When VW3CN3 (P3m1) is calculated with PET-MAD-S 1.6 (machine-learned potential), the elastic modulus C44 is 130.6 GPa, the Poisson's ratio from the Hill-averaged bulk and shear moduli is 0.280, the polycrystalline longitudinal sound velocity is 6.205 km s⁻¹, the shear sound speed (polycrystalline) is 3.430 km s⁻¹ and the elastic Debye temperature θ_D is 530.0 K.
When Au5Cu4 (I4/mmm, no. 139) is calculated with EAM (force field) (remark: doubtful: it relaxed to a cell whose proportions differ from the given one's by over 8%), the elastic modulus C44 is 56.84 GPa, the Poisson's ratio from the Hill-averaged bulk and shear moduli is 0.388, the polycrystalline longitudinal sound velocity is 3.493 km s⁻¹, the shear sound speed (polycrystalline) is 1.496 km s⁻¹ and the elastic Debye temperature θ_D is 204.9 K.
We ran MACE-MPA-0 (machine-learned potential) on SrPb2Te3 (P-3m1, no. 164) and found that its elastic modulus C44 is 30.15 GPa, its Poisson's ratio from the Hill-averaged bulk and shear moduli is 0.264, its polycrystalline longitudinal sound velocity is 3.110 km s⁻¹, its shear sound speed (polycrystalline) is 1.761 km s⁻¹ and its elastic Debye temperature θ_D is 175.8 K.
We ran PET-OMat-S (machine-learned potential) on Rb2Li2STe (P4mm, no. 99) and found that its elastic modulus C44 is 10.81 GPa, its Poisson's ratio from the Hill-averaged bulk and shear moduli is 0.247, its polycrystalline longitudinal sound velocity is 3.334 km s⁻¹, its shear sound speed (polycrystalline) is 1.933 km s⁻¹ and its elastic Debye temperature θ_D is 209.2 K.
We ran PET-OMat-S (machine-learned potential) on Pt3NiAl5 (P3m1) and found that its elastic modulus C44 is 17.69 GPa, its Poisson's ratio from the Hill-averaged bulk and shear moduli is 0.426, its polycrystalline longitudinal sound velocity is 4.299 km s⁻¹, its shear sound speed (polycrystalline) is 1.544 km s⁻¹ and its elastic Debye temperature θ_D is 202.8 K.
We ran SevenNet-l3i5 (machine-learned potential) on Mn2CoAl (P4mm) and found that its elastic modulus C44 is 131.0 GPa, its Poisson's ratio from the Hill-averaged bulk and shear moduli is 0.310, its polycrystalline longitudinal sound velocity is 6.449 km s⁻¹, its shear sound speed (polycrystalline) is 3.385 km s⁻¹ and its elastic Debye temperature θ_D is 499.4 K.
We ran MACE-MPA-0 (machine-learned potential) on Pb5S3Te2 (R-3m) and found that its elastic modulus C44 is 31.76 GPa, its Poisson's ratio from the Hill-averaged bulk and shear moduli is 0.283, its polycrystalline longitudinal sound velocity is 3.091 km s⁻¹, its shear sound speed (polycrystalline) is 1.700 km s⁻¹ and its elastic Debye temperature θ_D is 180.8 K.
When Cu4MnTe4 (I-42m, no. 121) is calculated with PET-OMat-S (machine-learned potential), the elastic modulus C44 is 19.42 GPa, the largest normal-mode wavenumber at the simulation cell's Brillouin-zone center is 197.3 cm^-1, the Poisson's ratio from the Hill-averaged bulk and shear moduli is 0.359, the polycrystalline longitudinal sound velocity is 3.378 km s⁻¹, the shear sound speed (polycrystalline) is 1.586 km s⁻¹ and the elastic Debye temperature θ_D is 185.1 K.
When CaPt6B2 (P6/mmm) is calculated with PET-OMat-S (machine-learned potential), the elastic modulus C44 is 10.24 GPa and the Poisson's ratio from the Hill-averaged bulk and shear moduli is 0.389.
When SrFeCoSi2 (I-4m2, no. 119) is calculated with PET-OMat-S (machine-learned potential), the elastic modulus C44 is 67.55 GPa, the Poisson's ratio from the Hill-averaged bulk and shear moduli is 0.170, the polycrystalline longitudinal sound velocity is 5.527 km s⁻¹, the shear sound speed (polycrystalline) is 3.486 km s⁻¹ and the elastic Debye temperature θ_D is 445.0 K.
When Cs2HfBrCl4I (I4mm) is calculated with PET-OMat-S+D3(BJ) (machine-learned potential), the elastic modulus C44 is 8.02 GPa, the largest normal-mode wavenumber at the simulation cell's Brillouin-zone center is 302.2 cm^-1, the energy relative to the composition-weighted average of Cs2HfBr5I and Cs2HfCl5I in their I4mm forms is -1.808 meV atom⁻¹, the Poisson's ratio from the Hill-averaged bulk and shear moduli is 0.288, the polycrystalline longitudinal sound velocity is 2.162 km s⁻¹ and the shear sound speed (polycrystalline) is 1.180 km s⁻¹.
When TiCrP (P-62m, no. 189) is calculated with PET-OMat-S (machine-learned potential), the elastic modulus C44 is 145.3 GPa, the Poisson's ratio from the Hill-averaged bulk and shear moduli is 0.215, the polycrystalline longitudinal sound velocity is 8.150 km s⁻¹, the shear sound speed (polycrystalline) is 4.909 km s⁻¹ and the elastic Debye temperature θ_D is 691.6 K.